First-principles data

Zr2Ni3Zn intermetallic in #194
functional: r2SCAN
resistivity–mean free path product along the worst axis: 13.5 ×10⁻¹⁶ Ω m²